DFT results

1. W2SeS3 (space group P-6m2), holes: r2SCAN + spin-orbit coupling (remark: The undoped crystal's own electrons and holes change the coefficient by 10 μV/K or more up to 10¹⁸ per cm³ at 900 K, and the second set's often at heavier doping and lower temperature too. Those values hang on the gap, and on giving electrons and holes the same relaxation time. r2SCAN usually makes a gap too narrow. HSE06 gives these bands a gap of 1.14 eV) Seebeck coefficient at 600 K (doping 1e+18 per cm³) 510 μV/K, Seebeck coefficient at 600 K (doping 1e+19 per cm³) 314 μV/K, Seebeck coefficient at 600 K (doping 1e+20 per cm³) 146 μV/K, Seebeck coefficient at 600 K (doping 1e+21 per cm³) 58 μV/K